Computed values

Formula & Space group & Theory & Remark & ZnIn$_{2}$O$_{4}$–CdIn$_{2}$O$_{4}$ mixing energy (Fd$\bar{3}$m endmembers as reference) [meV/atom] \\
\hline
ZnCdIn4O8 & F-43m & LDA & doubtful: it includes the strain energy of another functional's geometry & 11.06 \\